Calculated properties

With r²SCAN+rVV10, we obtain for hexagonal GeSb4Te7 (P-3m1, No. 164) a calculated least direct gap of 0.35 eV.
With r2SCAN meta-GGA, we obtain for Ag8Cu8Hg7NiGe8S32 (C2, No. 5) a magnetic moment of 0.0 μB/atom.
Calculations on a (111) slab of Mg4Al6O12S (I-43m, No. 217) with r2SCAN meta-GGA (remark: may be polar) yield a surface energy of 1.8 J/m2.
Calculations on a (001) slab of Nd2SiS (I41/amd, No. 141) with RPBE yield an adsorption energy of C by RPBE of 4.03 eV.
With r2SCAN meta-GGA, we obtain for the Zr-Ti-Mo compound ZrTiMo (P4/nmm, No. 129) a surface energy of the lowest termination of the easiest face of 1.16 J/m² and a work function of the lowest termination of the easiest face of 3.44 eV.
Calculations on a (101) slab of Co-Ir compound CoIr8 (I4/mmm, No. 139) with r2SCAN meta-GGA yield a work function of 5.2 eV.
Calculations on the (213) surface of Bi2MgO6 (P42/mnm) with r2SCAN meta-GGA yield a surface energy of 1.0 J/m2.
Calculations on yttrium bismuth selenide (Y3BiSe2) (C2/m, No. 12) with r2SCAN meta-GGA yield a density of 6.64 g/cm³, an energy above competing phases of 21 meV/atom, a cohesive energy of 4.98 eV/atom and a states at Fermi level of 0.39 per eV per atom.
With r2SCAN meta-GGA, we obtain for vanadium molybdenum silicide (VMoSi4) (P2, No. 3) a magnetic moment of 0.0 μB/atom.
Calculations on Nb3W(PO4)6 (R3, No. 146) with r2SCAN meta-GGA yield a formation energy of -2.5 eV/atom.
With r²SCAN+rVV10, we obtain for a (0001) slab of hafnium tin telluride (HfSn6Te8) (R-3, No. 148) an ionization potential of 5.2 eV.
With r²SCAN+rVV10, we obtain for the (01-15) surface of Ca3YTe4 (R-3m) a work function of 2.6 eV.
Calculations on a (20-1) slab of Y2GeO5 (C2/c, No. 15) (against: InP) with band alignment (HSE06, as a correction to r²SCAN) yield a barrier for electrons from InP by HSE06 of 2.39 eV, a barrier for holes from InP by HSE06 of 2.05 eV and a limiting barrier from InP by HSE06 of 2.05 eV.
With r2SCAN meta-GGA, we obtain for a (100) slab of niobium ruthenium boride (Nb3Ru5B2) (P4/mbm, No. 127) an adsorption energy of F by r2SCAN of -2.198 eV.
With r2SCAN meta-GGA, we obtain for praseodymium palladium oxide (Pr2Pd2O7) (Fd-3m, No. 227) a formation energy of -2.0 eV/atom.
Calculations on Sr4OF6 (P42/nmc, No. 137) with r2SCAN meta-GGA yield a density of 4.13 g/cm³, an energy above competing phases of 36 meV/atom and a cohesive energy of 5.37 eV/atom.